Calculated properties

Formula, Space group, System, Functional, (1+/0) level relative to the valence band maximum [eV], (1+/0) level's depth below the conduction band minimum [eV]
InGaO3, "R-3, No. 148", Sn on the In site (Sn_In), r²SCAN with HSE06 band edges, 3.40, 0.02